Simulation summary

When the 193Ir Mössbauer spectrum of Nb2MoIr [P4/mmm] is calculated with r²SCAN, the Ir Mössbauer isomer shift with respect to iridium metal is 1.56 mm/s.

When Ir-193 Mossbauer data on Ca₇IrN₆ [Ibam, no. 72] is calculated with r²SCAN, the Ir Mössbauer isomer shift with respect to iridium metal is 1.21 mm/s.

We ran r²SCAN on Ir-193 Mossbauer data on Ni₅Ir₄Ga₄ [I4/m, no. 87] and found that its Ir Mössbauer isomer shift with respect to iridium metal is -0.22 mm/s.

When Ir-193 Mossbauer data on LaIrP₂ [R3̄m, no. 166] is calculated with r²SCAN, the Ir Mössbauer isomer shift with respect to iridium metal is -0.26 mm/s.

When Ir-193 Mossbauer data on Ba₆IrAu [C2/m, no. 12] is calculated with r2SCAN+rVV10, the Ir Mössbauer isomer shift with respect to iridium metal is 3.18 mm/s.

We ran r²SCAN on Ir-193 Mossbauer data on Sc₂Ir [Fd3̄m, no. 227] and found that its Ir Mössbauer isomer shift with respect to iridium metal is 1.91 mm/s.

When Ir-193 Mossbauer data on Ba₂IrAuZn₆ [Fm3̄m, no. 225] is calculated with r²SCAN, the Ir Mössbauer isomer shift with respect to iridium metal is 0.49 mm/s and the nuclear quadrupole splitting of Ir is 0.00 mm/s.

We ran r²SCAN on the 193Ir Mössbauer spectrum of Mg3Ir2PtIn3 [P-62m] and found that its Ir Mössbauer isomer shift with respect to iridium metal is -0.69 mm/s.

We ran r²SCAN on Ir-193 Mossbauer data on BaIrIn₆ [P4/mmm, no. 123] and found that its Ir Mössbauer isomer shift with respect to iridium metal is -0.48 mm/s.

When Ir-193 Mossbauer data on ScIrGe [P6̄2m, no. 189] is calculated with r²SCAN, the Ir Mössbauer isomer shift with respect to iridium metal is -0.15 mm/s.

We ran r²SCAN on Ir-193 Mossbauer data on SrNiIrGe₂ [I4̄m2, no. 119] and found that its Ir Mössbauer isomer shift with respect to iridium metal is -0.01 mm/s.

We ran r²SCAN on the 193Ir Mössbauer spectrum of CaYIr [C2/m] and found that its Ir Mössbauer isomer shift with respect to iridium metal is 2.35 mm/s.

When Ir-193 Mossbauer data on CaCoIrGe₂ [I4̄m2, no. 119] is calculated with r²SCAN, the Ir Mössbauer isomer shift with respect to iridium metal is -0.12 mm/s.

When Ir-193 Mossbauer data on Ti₂MnIr [P4/mmm, no. 123] is calculated with r²SCAN, the Ir Mössbauer isomer shift with respect to iridium metal is 1.36 mm/s.

We ran r²SCAN on Ir-193 Mossbauer data on Mg₃IrSn₃ [P6₃/mmc, no. 194] and found that its Ir Mössbauer isomer shift with respect to iridium metal is 0.03 mm/s.

When Ir-193 Mossbauer data on Li₂Tl₂IrO₆ [C2/m, no. 12] is calculated with r²SCAN, the Ir Mössbauer isomer shift with respect to iridium metal is -0.05 mm/s.